Computed values

crystal; symmetry; method; formation energy per atom [eV per atom]
monoclinic Cs2KGaI4; No. 10; r²SCAN+rVV10; -1.3
rhombohedral Rh3Pb2S2; No. 166; r2SCAN meta-GGA; -0.5
monoclinic TlSnBr2F; No. 11; r²SCAN+rVV10; -1.4
triclinic C9H21P; No. 2; r²SCAN+rVV10; -0.2
orthorhombic TlBeF3; No. 62; r2SCAN meta-GGA; -2.9
tetragonal ZrTiZnGa; No. 119; r2SCAN meta-GGA; -0.4
rhombohedral MnIn2HfO6; No. 146; r²SCAN+U; -2.5
triclinic Yb(IO3)3·2H2O; No. 2; r²SCAN+rVV10; -1.0
tetragonal Sr4AuGa; No. 123; r²SCAN+rVV10; -0.4
orthorhombic Sc4HfAs5; No. 71; r2SCAN meta-GGA; -1.5
orthorhombic YNi4Zn; No. 65; r2SCAN meta-GGA; -0.4
monoclinic Ba4RhI3; No. 13; r²SCAN+rVV10; -1.3
rhombohedral RbBrF6; No. 166; r2SCAN meta-GGA; -1.6
orthorhombic Rb4BaSi3O9; No. 40; r2SCAN meta-GGA; -2.7
tetragonal RbK2TaTe4; No. 121; r²SCAN+rVV10; -0.9
cubic YScAuIn; No. 216; r2SCAN meta-GGA; -0.7
monoclinic CaIn2F8; No. 12; r2SCAN meta-GGA; -3.1
tetragonal NbPt5Al; No. 123; r2SCAN meta-GGA; -0.8
monoclinic MgPuCl6; No. 12; r²SCAN+rVV10; -2.1
rhombohedral Cs2Li2ZnF6; No. 166; r2SCAN meta-GGA; -2.9
tetragonal BaSn2Ge2; No. 139; r2SCAN meta-GGA; -0.3
orthorhombic Sc2FeRhGa4; No. 38; r2SCAN meta-GGA; -0.6
Fr2PdCl5; P4/mmm; r²SCAN+rVV10; -1.6
tetragonal YMnCoGe2; No. 119; r2SCAN meta-GGA; -0.6
monoclinic K3NiPd2O6; No. 12; r²SCAN+U; -1.1
Hf3CuGa3; C2/m; r2SCAN meta-GGA; -0.5
Sr4RhCu3; Pmm2; r2SCAN meta-GGA; -0.1
BaNi2Bi2; I4/mmm; r2SCAN meta-GGA; -0.3
tetragonal Cu2SiSe4; No. 121; r2SCAN meta-GGA; -0.3
monoclinic Ag4Zn5Al2; No. 10; r2SCAN meta-GGA; 0.1
orthorhombic K2Mn3Te4; No. 72; r²SCAN+rVV10; -0.9
orthorhombic ZrTiPd; No. 38; r2SCAN meta-GGA; -0.4